DFT results

Bi3Ni2CoO8 (Pmc21), (100) surface; DFT-r2SCAN; surface energy: 0.59 J/m2
Li2VCl6 (#148); r²SCAN+rVV10; magnetic moment: 0.11 μB/atom
CsMgAlH6 (Imma); DFT-r2SCAN; magnetic moment: 0.00 μB/atom
Be5TiN4 (Pbcm); DFT-r2SCAN; volume: 7.2 Å³/atom
Gd3HfO5N (#36), (110) surface plane; DFT-r2SCAN; ionization potential: 4.15 eV
NaZr2N3 (#139), (101) surface plane; DFT-r2SCAN (remark: may be polar); surface energy: 1.39 J/m2
Ru2AlB2 (#65), V_B^0, at the B-rich extreme; DFT-r2SCAN; formation energy: -0.60 eV
AgCu2SbSe4 (#121); r²SCAN+rVV10, with faces that a learned potential relaxed and DFT didn't; formation energy of a 5 nm particle, from slabs that a learned potential relaxed and DFT didn't: -0.100 eV per atom
ordered GaSb0.25P0.75 (#186); r²SCAN+rVV10; shear modulus: 50 GPa; Young's modulus: 123 GPa
Cu3Ge4O10(OH)2 (#2); r²SCAN+U+rVV10; bulk modulus: 50 GPa
KBaPdTaO6 (Pnnm); r²SCAN+rVV10; magnetic moment: 0.00 μB/atom
YbNb8C6As4 (#10); DFT-r2SCAN; bulk modulus: 143 GPa
In2Ti4V2N5 (#164); DFT-r2SCAN; formation energy: -1.41 eV/atom
Mg7RuMo16O56 (P1), gap: HSE06, wavelength: 589, thickness: 500; an independent-particle absorption spectrum (r²SCAN, shifted to HSE06's gap); computed height of the onset of absorption above the band gap: 0.13 eV; refractive index at 589 nm: 2.12; birefringence at 589 nm: 0.102
alpha-lithium gallium oxide; DD-RSH-CAM with spin-orbit coupling; computed excess of the least direct gap over the band gap by DD-RSH-CAM: 0.23 eV
Ni2Tl2Ga (P-3m1); DFT-r2SCAN; computed band gap: 0.00 eV
Be3Po2Te (#36); DFT-HSE06; computed band gap: 2.55 eV
HoCd2NbO6 (#4); DFT-r2SCAN; density: 7.59 g/cm³; energy above competing phases: 35 meV/atom
Hg2BeF4 (#13); DFT-r2SCAN; bulk modulus: 48 GPa
RbTa8B2Te8 (Pmn21); DFT-r2SCAN; magnetic moment: 0.00 μB/atom
Si2C3H6 (R-3c), (10-14) surface; DFT-r2SCAN; ionization potential: 5.41 eV
LiMgHf2B6 (#160); DFT-r2SCAN; volume: 11.0 Å³/atom
Sc2Co3Ga (P-3m1), (01-12) surface; DFT-r2SCAN; surface energy: 1.71 J/m2
Ti9Ta3Pd16 (#123); DFT-r2SCAN; formation energy: -0.54 eV/atom
ordered W3Ge0.5Si0.5 (#99); DFT-r2SCAN; density: 16.39 g/cm³; energy above competing phases: 35 meV/atom; cohesive energy: 7.07 eV/atom; states at Fermi level: 0.20 per eV per atom
Ba6In2O8(O2) (#87); DFT-r2SCAN; formation energy: -2.42 eV/atom
terbium sesquiselenide (Tb2Se3) (#70); DFT-r2SCAN; shear modulus: 28 GPa; Young's modulus: 70 GPa
Sc2Te (#129); DFT-r2SCAN (remark: the magnetic order is undecided); magnetic moment: 0.00 μB/atom
Sn(SO4)F2 (#14); r²SCAN+rVV10; volume: 13.5 Å³/atom
K3BaTa2W2O12 (#224), V_O^0; DFT-r2SCAN; change of the net moment by a vacancy: 1.47 μB
YSiTe3 (#14); r²SCAN+rVV10; formation energy: -0.87 eV/atom
ScGeTe3 (#162); r²SCAN+rVV10; volume: 31.1 Å³/atom